DFT results

## alpha-quartz GeO2 (space group P3121), P on Ge's site next to Y on Ge's site, charge +1, spin 1/2, about C1 symmetry, nucleus: Ge with 4 O at 1.73 to 1.81 Å, 1.81 Å from the atom with the most spin
DD-PBE0 on HSE06 geometries results
remark: a lower, rearranged state exists
⁷³Ge quadrupolar coupling constant: -22.6 MHz
net spin within the atom's Voronoi cell: -0.008 electrons

## cubic Y2O3 (space group Ia-3), Ge on Y's site next to N on O's site, charge +3, spin 1/2, on the Y site with 6 O at a mean 2.28 Å, about C1 symmetry, nucleus: Ge with 4 O at 1.85 to 1.94 Å and 1 N at 1.90 Å, part of the defect, 1.9 Å from the atom with the most spin
r²SCAN on HSE06 geometries results
⁷³Ge quadrupolar coupling constant: -10.6 MHz
net spin within the atom's Voronoi cell: -0.007 electrons

## A-type La₂O₃, germanium–germanium defect pair (Ge_{La}–Ge_{La}), charge -1, spin 1/2, about C1 symmetry, nucleus: Ge with 3 O at 1.78 to 1.82 Å, part of the defect and with the most spin
DD-PBE0 on HSE06 geometries results
remark: this charge is never the stable one
⁷³Ge quadrupolar coupling constant: 16.3 MHz
net spin within the atom's Voronoi cell: 0.501 electrons